First-principles data

A tantalum-on-vanadium substitution (Ta_V) (site 3 of 4) in trigonal V2Nb2C3Si [P3m1] (8.33% Ta doping) was studied in hybrid DFT (HSE06), where its DOS near EF (about ±0.4 eV) equals 0.388 states/eV per atom.
Within r²SCAN+D4, a silver-on-zinc substitution (Ag_Zn) (site 1 of 2) in orthorhombic BeZn3O4 [Pmn2_1] (on 1 of 12 sublattice sites) is found to have a net spin magnetization integrated over the cell of 1 μB and a max. atomic spin moment ms of 0.327 μB.
tetragonal Nb2MnSi2(100) surface [P4/mbm] (t_film = 12.6 Å) was studied in DFT-PBEsol (remark: not the ground state), where its DOS near EF (about ±0.2 eV) equals 0.728 states/eV per atom, its electron spin polarization in an energy window around EF equals 10.23 % and its max. atomic spin moment ms equals 2.409 μB.
cubic thallium(I) chloride(001) surface [Fm-3m] (t_film = 12.7 Å) was studied in GW (G0W0@PBE), where its theoretical lowest direct bandgap equals 4.944 eV. As measured, bulk TlCl (CsCl structure, Pm-3m) has a smallest direct gap of 3.41 eV (4.2 K, X6+ to X6-).